Computed values

## InGaSe2 [R3m], Sb substituting for Se (next to 3 In), 1 in 14
PBE+D3(BJ) results
lattice constant a: 3.938 Å
lattice constant c: 24.03 Å
mean distance from the doped site to its 3 nearest neighbours: 2.760 Å
change in volume per atom: 0.735 %